Compound	Functional	Result
cubic NaCl(100) covered by monoclinic ZrTe3(001)	r2SCAN+rVV10	minimum distance across the interface d_min 3.44 Å; interfacial dipole -0.0580 eV
cubic SrS(100) covered by tetragonal Sn(110), fit 2	r2SCAN+rVV10	minimum distance across the interface d_min 2.89 Å; interfacial dipole 1.25 eV
Fm-3m AcH2(111) on P-3m1 MgCl2(0001)	r2SCAN+rVV10	minimum distance across the interface d_min 2.97 Å; interfacial dipole 0.407 eV
P63/mmc ZrNi3(10-10) on Fm-3m CaO(100)	r2SCAN+rVV10	minimum distance across the interface d_min 2.16 Å; interfacial dipole 2.40 eV
cubic SrCl2(111) covered by face-centered cubic Pt(111)	r2SCAN+rVV10	minimum distance across the interface d_min 2.41 Å; interfacial dipole 0.860 eV
cubic CdF2(111) covered by body-centered cubic K(110), fit 3	r2SCAN+rVV10	minimum distance across the interface d_min 2.49 Å; interfacial dipole -1.88 eV
Im-3m W(110) on F-43m BN(110)	r2SCAN+rVV10	minimum distance across the interface d_min 2.10 Å; interfacial dipole -0.304 eV
hexagonal AlN(10-10) covered by trigonal Ti2O(0001)	r2SCAN+rVV10	minimum distance across the interface d_min 2.01 Å; interfacial dipole 1.12 eV
cubic NaF(100) covered by tetragonal Zr2Si(001)	r2SCAN+rVV10	minimum distance across the interface d_min 2.33 Å; interfacial dipole 3.11 eV
trirutile ZnSb2O6(100) covered by cubic TiW(100) [bcc (100)]	r2SCAN+rVV10	minimum distance across the interface d_min 1.83 Å; interfacial dipole -2.52 eV
trigonal La2O3(0001) covered by antifluorite Ir2P(111)	r2SCAN+rVV10	minimum distance across the interface d_min 2.13 Å; interfacial dipole 1.94 eV
orthorhombic perovskite YScO3(001) covered by face-centered cubic Al(110)	r2SCAN+rVV10	minimum distance across the interface d_min 1.78 Å; interfacial dipole 0.828 eV
P63/mmc InGaO3(0001) on Fd-3m C(111)	r2SCAN+rVV10	minimum distance across the interface d_min 1.39 Å
Fm-3m NiSi2(111) on F-43m ZnS(111)A, fit 2	r2SCAN+rVV10	minimum distance across the interface d_min 2.11 Å; interfacial dipole -0.601 eV
Fm-3m Au(110) on Fm-3m Cs2PtCl6(110)	r2SCAN+rVV10	minimum distance across the interface d_min 2.49 Å; interfacial dipole -0.200 eV
Cmcm YGe(010) on Fm-3m K2O(111)	r2SCAN+rVV10	minimum distance across the interface d_min 2.02 Å; interfacial dipole 2.37 eV
zinc-blende BN(110) covered by α-Co2Si(100), fit 2	r2SCAN+rVV10	minimum distance across the interface d_min 1.92 Å; interfacial dipole -1.21 eV
I4/mmm In(110) on Fm-3m CaTe(100)	r2SCAN+rVV10	minimum distance across the interface d_min 3.09 Å; interfacial dipole 0.468 eV
B1 CdO(100) covered by face-centered cubic Al(111)	r2SCAN+rVV10	minimum distance across the interface d_min 1.85 Å; interfacial dipole 0.742 eV
orthorhombic InOF(011) covered by cubic ScPt(110)	r2SCAN+rVV10	minimum distance across the interface d_min 1.95 Å; interfacial dipole -0.850 eV
hexagonal AlN(0001)A covered by face-centered cubic Th(111)	r2SCAN+rVV10	minimum distance across the interface d_min 2.37 Å; interfacial dipole 0.804 eV
trigonal CaMg2Bi2(0001) covered by cubic CoSi2(111)	r2SCAN+rVV10	minimum distance across the interface d_min 2.59 Å; interfacial dipole 1.55 eV
B1 MgO(100) covered by hexagonal BaAg5(0001), fit 2	r2SCAN+rVV10	minimum distance across the interface d_min 2.62 Å; interfacial dipole 1.28 eV
cubic ZnS(100) covered by monoclinic NbSb2(001), fit 2	r2SCAN+rVV10	minimum distance across the interface d_min 2.40 Å; interfacial dipole -2.70 eV
cubic ZnGa2O4(100) covered by face-centered cubic Au(100)	r2SCAN+rVV10	minimum distance across the interface d_min 2.23 Å; interfacial dipole -0.640 eV
cubic Li2Te(111) covered by 3C-Ag(111)	r2SCAN+rVV10	minimum distance across the interface d_min 2.62 Å; interfacial dipole 1.48 eV
P41212 Ti5Si4(001) on P21/c HfO2(11-1)	r2SCAN+rVV10	minimum distance across the interface d_min 1.86 Å; interfacial dipole -0.120 eV
rhombohedral B(01-12) covered by marcasite-type NiSb2(010)	r2SCAN+rVV10	minimum distance across the interface d_min 2.08 Å; interfacial dipole -0.283 eV
cubic C(100) covered by face-centered cubic Pt(100)	r2SCAN+rVV10	minimum distance across the interface d_min 2.03 Å
B3 AlSb(111)B covered by face-centered cubic Al(111), fit 3	r2SCAN+rVV10	minimum distance across the interface d_min 2.71 Å; interfacial dipole -1.00 eV
rhombohedral CrBr3(0001) covered by face-centered cubic Au(111)	r2SCAN+rVV10	minimum distance across the interface d_min 3.05 Å; interfacial dipole 0.0607 eV
hexagonal BeO(0001)A covered by face-centered cubic Rh(111)	r2SCAN+rVV10	minimum distance across the interface d_min 2.33 Å; interfacial dipole 1.84 eV